First-principles data

crystal & system & functional & remark & q_Zr (IAO, ground state) [e] \\
\hline
orthorhombic Hf$_{0.5}$Zr$_{0.5}$O$_{2}$(100)/amorphous SiO$_{2}$ stack & Zr atom (bonded to 6 O at 1.96 to 2.43 Å; 2.6 Å from the defect's centre; 1.5 Å into the orthorhombic Hf0.5Zr0.5O2 from the interface) at an O vacancy with added 2 H (charge +4; 0.4 Å into the amorphous SiO2 from the interface) in a stack & HSE06 & one small model of the interface; the alloy is an ordered stand-in; the passivant doesn't stay bonded at the defect & 1.66 \\